Calculated properties

At the HSE06@PBE level, BGaP2 (space group I2_12_12_1) shows a calculated band gap of 1.60 eV.

At the DFT-PBE level, aluminum tantalate (AlTaO4) (space group Cmmm) (-1% biaxial strain parallel to (100)) shows a lowest optical phonon at the zone centre (negative if imaginary) of 119.6 cm⁻¹, a mean electronic relative permittivity of 4.656 and a long-wavelength refractive index (mean over directions) of 2.158.

According to DFT-PBEsol, C2MoSi (space group P3m1) (+1.6% biaxial strain parallel to (0001)) has a calculated band gap of 0.00 eV.

According to DFT-PBEsol, hexagonal molybdenum phosphide ((0001) biaxial strain, ε∥ = +2.4%, ε⊥ = 0) has a lowest optical phonon at the zone centre (negative if imaginary) of 373.4 cm⁻¹.

At the LAK level, GaInTe4Zn (space group C2) (-1.5% biaxial strain parallel to (001)) shows a hole mass (harmonic mean over directions) of 0.259 m_e.

At the MACE-MPA-0 (machine-learned potential) level, N7Sc5Y2 (space group C2/m) shows a lowest optical phonon at the zone centre (negative if imaginary) of 133.4 cm⁻¹.

At the LAK level, GeS2Sb2Te2 (space group R3m) (remark: doubtful: it includes the strain energy of another functional's geometry) shows a formation energy of 0.15 eV/atom.

According to vdW-DF-cx, cobalt pernitride (CoN2) (space group P-3m1) (at the lattice parameters of CoO2) has a density of states within about 0.2 eV of the Fermi level of 1.036 states/eV per atom and a mean Fermi velocity of 2.856 10⁵ m/s.